Simulation summary

r2SCAN predicts that an O atom (bonded to 2 In and 1 Ga; 2.64 Å from the defect) at an O vacancy holding one H (charge -1; as H on metal; the missing O was bonded to 3 In and 1 Ga; nearest metals Ga at 1.5 Å, In at 2.4 Å, In at 2.4 Å, In at 2.5 Å and Ga at 3.6 Å) in amorphous In-Ga oxide (In:Ga = 1:1) (remark: not checked against measurements; a learned potential made the glass; it may ionize in a larger cell; metals trap two of the electrons, and in HSE06 such forms are almost never as stable as charge +1; without the cell's charged background, about 0.2 eV higher per unit of positive charge; with the core hole its sign may differ) has an initial-state O 1s binding-energy shift (relative to its element's mean in the defect-free film) of 0.18 eV and an initial-state O 1s binding-energy shift (relative to the same atom without the defect) of 0.44 eV.
r2SCAN predicts that an O atom (bonded to 3 Ga; to 4 Ga without the defect; 2.19 Å from the defect) at an O vacancy (charge +2; the missing O was bonded to 3 Ga; nearest metals Ga at 2.1 Å, Ga at 2.1 Å, Ga at 2.2 Å, Ga at 3.1 Å and Ga at 3.1 Å) in amorphous Ga2O3 (remark: not checked against measurements; a learned potential made the glass; without the cell's charged background, about 0.2 eV higher per unit of positive charge; with the core hole its sign may differ) has an initial-state O 1s binding-energy shift (relative to its element's mean in the defect-free film) of 0.12 eV and an initial-state O 1s binding-energy shift (relative to the same atom without the defect) of 0.48 eV.
r2SCAN predicts that an O atom (bonded to 1 In and 3 Zn; 2.81 Å from the defect) at an O vacancy (charge 0; the missing O was bonded to 2 In and 2 Zn; nearest metals In at 1.5 Å, Zn at 2.0 Å, In at 2.5 Å, Zn at 2.5 Å and Zn at 3.3 Å) in non-crystalline In-Zn oxide of metal composition In:Zn = 1:5 (remark: not checked against measurements; a learned potential made the glass; includes a lasting rearrangement of the glass; with the core hole its sign may differ) has an initial-state O 1s binding-energy shift (relative to its element's mean in the defect-free film) of -0.14 eV and an initial-state O 1s binding-energy shift (relative to the same atom without the defect) of 0.29 eV.
r2SCAN predicts that an O atom (bonded to 2 In and 1 Ga; 3.48 Å from the defect) at interstitial H (charge +1; as a hydroxyl; nearest metals Ga at 2.3 Å, Ga at 2.5 Å, Ga at 2.7 Å, In at 2.9 Å and In at 3.1 Å) in non-crystalline In-Ga oxide of metal composition In:Ga = 1:5 (remark: not checked against measurements; a learned potential made the glass; without the cell's charged background, about 0.2 eV higher per unit of positive charge; with the core hole its sign may differ) has an initial-state O 1s binding-energy shift (relative to its element's mean in the defect-free film) of 0.16 eV and an initial-state O 1s binding-energy shift (relative to the same atom without the defect) of 0.02 eV.